When Zn2In3AlO8 (R-3m) is calculated with r²SCAN, the electron band mass is 0.25 mₑ. When A15 Nb3Sn (Pm-3n) (-1% biaxial strain in the (110) plane) is calculated with HSE12s, the calculated energy gap is 0.00 eV. Experiment gives unstrained Nb3Sn (A15, Pm-3n) a band gap of 0 eV (a metal, no gap). We ran PET-OMat-S (machine-learned potential) on intermetallic FePt$_2$Ni$_4$ (C2/m) and found that its K$_0$ is 187 GPa. We ran HSE on NbV$_3$Mo$_2$Si$_2$ (niobium vanadium molybdenum silicide) (Pmm2) (under uniaxial strain of +1.5% in the [010] direction) and found that its electronic density of states near the Fermi level (within about 0.2 eV) is 0.309 states/eV per atom, its strain energy is 3.716 meV atom⁻¹ and its uniaxial stress σ (positive in tension) is 5.679 GPa. When CsRbBr2I4 (R-3m) is calculated with r²SCAN, the ΔH$_f$ is -1.05 eV/atom. When intermetallic CoPt$_7$ (Fm-3m) ((001) biaxial strain, ε = +1%) is calculated with GGA-PBEsol, the average volume per atom is 14.7 Å^3/atom. We ran TASK on Li$_2$AgF$_3$ (lithium silver fluoride) (P-3m1) and found that its electron band mass is 1.42 mₑ. We ran vdW-DF3-opt2 on CClN (I4mm) (pressurized to 3 GPa) and found that its calculated minimum direct band gap is 4.316 eV.